DFT results

crystal & system & method & remark & segregation energy relative to a substitutional site in bulk W (negative = favorable segregation) [eV] \\
\hline
Sn at the Σ3 (112)[1-10] symmetric tilt grain boundary in bcc W & substituting for W 1.4 Å from the boundary plane, one solute atom per 0.74 nm² & r²SCAN & this method missed its lab check & -0.46 \\